Simulation summary

Compound, Space group, Case, Functional, Remark, Result
diamond cubic Si, Fd-3m, "In on Si's site next to a vacancy of Si, charge 0, spin 1/2, about C2h symmetry, nucleus: Si with 4 Si at 2.35 to 2.36 Å, 3.91 Å from the atom with the most spin, mean of 4 alike", PBEsol on HSE06 geometries, sensitive to the k-mesh, local spin population from Voronoi analysis 0.018 electrons
o-HfO2, Pca21, "N replacing O (N_O), charge +2, spin 1/2, on the O site with 3 Hf at a mean 2.10 Å, about C1 symmetry, nucleus: Hf with 7 O at 2.03 to 2.42 Å, 3.22 Å from the atom with the most spin", PBEsol on HSE06 geometries, the electron may be partly the host's own, local spin population from Voronoi analysis 0.010 electrons
4H-SiC, P63mc, "W replacing Si (W_Si), 4H polytype, charge 0, spin 1, on the quasi-cubic site of Si, about C3v symmetry, nucleus: C with 3 Si at 1.87 to 1.88 Å and 1 W at 2.07 Å, 2.07 Å from the atom with the most spin", r2SCAN on HSE06 geometries, -, local spin population from Voronoi analysis 0.054 electrons
hexagonal La2O3, P-3m1, "La vacancy (V_La), charge 0, spin 1/2, about C1 symmetry, nucleus: La with 7 O at 2.28 to 2.79 Å, 2.63 Å from the atom with the most spin", PBEsol on HSE06 geometries, "a lower, rearranged state exists; the state is in doubt", local spin population from Voronoi analysis -0.005 electrons
α-quartz SiO2, P3221, "Pt on Si's site, charge +1, spin 1/2, about C2 symmetry, nucleus: Si with 4 O at 1.59 to 1.68 Å, 3.15 Å from the atom with the most spin, mean of 2 alike", r2SCAN on HSE06 geometries, the ground state is unsure, local spin population from Voronoi analysis -0.001 electrons
GaAs, -, "As vacancy (V_As), charge +2, spin 1/2, about C3v symmetry, nucleus: As with 4 Ga at 2.45 to 2.46 Å, 6.03 Å from the atom with the most spin, mean of 6 alike", r2SCAN on HSE06 geometries, this charge is never the stable one, local spin population from Voronoi analysis 0.004 electrons
C, Fd-3m, "substitutional Cl dopant (Cl_C), charge -2, spin 1/2, about Cs symmetry, nucleus: C with 4 C at 1.54 to 1.56 Å, 2.55 Å from the atom with the most spin, mean of 2 alike", r2SCAN on HSE06 geometries, -, local spin population from Voronoi analysis 0.010 electrons
zinc-blende SiGe, -, "Ge vacancy (V_Ge), an ordered alloy, charge -2, spin 1, about D2d symmetry, nucleus: Ge with 4 Si at 2.40 to 2.41 Å, 6.26 Å from the atom with the most spin, mean of 8 alike", r2SCAN on HSE06 geometries, "a lower, rearranged state exists; the state is in doubt", local spin population from Voronoi analysis 0.006 electrons
beta-Si3N4, -, "interstitial N (N_i), charge 0, spin 1/2, about Cs symmetry, nucleus: Si with 4 N at 1.70 to 1.71 Å, 2.81 Å from the atom with the most spin", PBEsol on HSE06 geometries, -, local spin population from Voronoi analysis 0.010 electrons
theta-Al2O3, -, "F replacing O (F_O), charge 0, spin 1/2, on the O site with 3 Al at a mean 1.79 Å, about Cs symmetry, nucleus: Al with 6 O at 1.84 to 2.01 Å, 3.23 Å from the atom with the most spin, mean of 2 alike", PBEsol on HSE06 geometries, this charge is never the stable one, local spin population from Voronoi analysis 0.007 electrons
hafnon (HfSiO4), -, "Hf vacancy (V_Hf), charge +1, spin 1/2, about C1 symmetry, nucleus: Hf with 8 O at 2.09 to 2.28 Å, 4.56 Å from the atom with the most spin", HSE, the state is in doubt, local spin population from Voronoi analysis 0.000 electrons
Si2N2O, Cmc21, "F replacing O paired with a Si vacancy (F_O–V_Si), charge -1, spin 1, about C1 symmetry, nucleus: F with 1 Si at 1.58 Å, part of the defect, 3.01 Å from the atom with the most spin", PBEsol on HSE06 geometries, -, local spin population from Voronoi analysis 0.001 electrons
diamond-cubic Ge, Fd-3m, "vacancy of Ge, at the measured lattice, charge -3, spin 1/2, about C1 symmetry, nucleus: Ge with 3 Ge at 2.49 to 2.54 Å, 3.19 Å from the atom with the most spin", HSE, probably depends on the cell's size; sensitive to the k-mesh, local spin population from Voronoi analysis 0.126 electrons; l = 0 projected spin population in the atom's PAW sphere 0.038 electrons; PAW-sphere p spin population of the atom 0.046 electrons; d-projected spin magnetization within the atom's PAW sphere 0.001 electrons